DFT results

Crystal & Case & Functional & Remark & Result \\
\hline
β-Si3N4(0001) with 6.0 OH and 6.0 NH per nm² & etch step (*N)2(*NH)Si(OH) + HF(g) + NH3(g) → (*N)2(*NH)SiF + H2O(g) + NH3(g) (HF replacing OH, with NH3 as the proton's relay), 1.50 nm² cell & RPBE//r2SCAN+rVV10 & not checked against measurements; a proton is already shared or passed in the adsorbed state; the surface is metastable, as it has a lower form & total adsorption energy of the two co-adsorbed reactants (negative for exothermic adsorption) -0.82 eV \\
fluorinated rutile TiO2(110), with 5.2 terminal F and 5.2 bridging F per nm² & etch step *TiF + *O + HF(g) + H2O(g) → *TiF-F + *O-H + H2O(g) (HF splitting its H-F bond over TiF and O, with H2O as the proton's relay), 1.15 nm² cell & RPBE//r2SCAN+rVV10 & not checked against measurements; sensitive to the slab's thickness; the surface is metastable, as it has a lower form & total adsorption energy of both molecules before reaction, negative if bound -0.20 eV; net reaction energy including product desorption, relative to the separated reactants 0.97 eV \\
α-cristobalite SiO2(101) with a surface Si-CH3 density of 4.9 nm⁻² & etch step (*O)3Si(CH3) + HF(g) + NH3(g) → (*O)2SiF(CH3) + *OH + NH3(g) (HF breaking the Si-O back bond, with NH3 as the proton's relay), simulation cell of 1.63 nm² & HSE06-D3(BJ)//r2SCAN+rVV10 with a ωB97M-V cluster correction & not checked against measurements & total adsorption energy of the two co-adsorbed reactants (negative for exothermic adsorption) -0.90 eV; energy of the separated products relative to the separated reactants 0.08 eV; ΔE_rxn from isolated reactants to adsorbed products (before desorption) -0.08 eV \\
GaN(10-10) with all outermost Ga and N atoms singly capped by F and H respectively & etch step *GaF + *NH + HF(g) + H2O(g) → *GaF-F + *NH-H + H2O(g) (HF splitting its H-F bond over GaF and NH, with H2O as the proton's relay), simulation cell of 0.99 nm² & HSE06-D3(BJ)//r2SCAN+rVV10 & not checked against measurements & total adsorption energy of the two co-adsorbed reactants (negative for exothermic adsorption) -1.26 eV; energy of the separated products relative to the separated reactants 0.92 eV; ΔE_rxn from isolated reactants to adsorbed products (before desorption) 0.24 eV; desorption energy of the gas-phase product 0.68 eV \\
fluorinated w-ZnO(0001) bearing 5.6 bridging F per nm² & etch step *ZnF + *O + HF(g) + H2O(g) → *ZnF-F + *O-H + H2O(g), where F is shared with Zn and Zn (HF splitting its H-F bond over ZnF and O, with H2O as the proton's relay), initial O–Zn bond lengths of 1.94, 2.01, 2.04 and 2.05 Å for one O at the site, 1.08 nm² cell & HSE06-D3(BJ)//r2SCAN+rVV10 & not checked against measurements; the polar slab has an unscreened field & total adsorption energy of the two co-adsorbed reactants (negative for exothermic adsorption) -2.05 eV; energy of the separated products relative to the separated reactants -0.81 eV; ΔE_rxn from isolated reactants to adsorbed products (before desorption) -1.65 eV; desorption energy of the gas-phase product 0.84 eV \\
slab of Si0.5Ge0.5(100) with OH and H bonded to the Si and Ge atoms of each dimer, respectively, on alternating sides of the row & etch step (*GeH)(*Si)2Si(OH) + H2O(g) + H2O(g) → (*Si)2Si(OH)2 + *GeH2 + H2O(g) (H2O breaking the Si-Ge dimer bond, with a second H2O as the proton's relay), central Si, starting bonds to O/Si/Si/Ge = 1.66/2.35/2.36/2.47 Å, dissociation of the 2.47 Å bond, 1.22 nm² per cell & HSE06-D3(BJ)//r2SCAN+rVV10 & not checked against measurements; one random arrangement of the alloy & total adsorption energy of the two co-adsorbed reactants (negative for exothermic adsorption) -1.26 eV; energy of the separated products relative to the separated reactants -0.93 eV; ΔE_rxn from isolated reactants to adsorbed products (before desorption) -1.26 eV; desorption energy of the gas-phase product 0.33 eV \\
Si(100)-(2×1) with one OH and one H on each dimer, all OH on the same side of the dimer row & etch step (*Si)2(*SiH)Si(OH) + HF(g) + HF(g) → (*Si)2SiF(OH) + *SiH2 + HF(g) (HF breaking the Si-Si dimer bond, with a second HF as the proton's relay), surface area of 1.18 nm² per cell & ωB97M-V//r2SCAN+rVV10 & not checked against measurements; the surface is metastable, as it has a lower form & total adsorption energy of both molecules before reaction, negative if bound -1.33 eV; net reaction energy including product desorption, relative to the separated reactants -1.52 eV; energy of reaction at the most favorable site found, from isolated reactants to desorbed products -1.58 eV; energy of reaction from the isolated reactants to the adsorbed products, without desorption -1.99 eV; product desorption energy 0.47 eV \\
Ge(111), with one H on each top Ge atom & etch step (*Ge)GeH2F + HF(g) + H2O(g) → *GeH + GeH2F2(g) + H2O(g) (HF breaking the last Ge-Ge back bond, with H2O as the proton's relay), 1.25 nm² cell & HSE06-D3(BJ)//r2SCAN+rVV10 with a ωB97M-V cluster correction & not checked against measurements & total adsorption energy of the two co-adsorbed reactants (negative for exothermic adsorption) -0.86 eV; energy of the separated products relative to the separated reactants -0.01 eV; ΔE_rxn from isolated reactants to adsorbed products (before desorption) -0.56 eV; energy change on desorption of both gaseous product molecules 0.55 eV \\
hydroxylated monoclinic ZrO2(001), with 7.5 bridging OH per nm² & etch step *Zr + *OH + HF(g) + NH3(g) → *Zr-F + H2O(g) + NH3(g) (HF turning OH into H2O, with NH3 as the proton's relay), 1.07 nm² cell & rev-vdW-DF2//r2SCAN+rVV10 & not checked against measurements & total adsorption energy of the two co-adsorbed reactants (negative for exothermic adsorption) -1.24 eV; energy of the separated products relative to the separated reactants 0.25 eV \\